DFT results

At the DD-RSH-CAM level, B on Al's site in ScAl7N8 (Cm) (an ordered alloy, on the 4b site with 4 N neighbours at a mean 1.89 Å) (remark: this charge state isn't settled) shows a B–N nearest-neighbour bond length for charge -1 of 1.53 Å and a B dopant offset from the lattice site at q = -1 of 0.76 Å.